We ran PBEsol on Al5 Co1 Pt4 [P4/mmm, no. 123] (+4.5% shear strain between [001] and [100]) and found that its average nearest-neighbor distance is 2.562 Å, its minimum distance from Pt to its nearest neighbors is 2.596 Å and its d_max from Pt to its first coordination shell is 3.074 Å.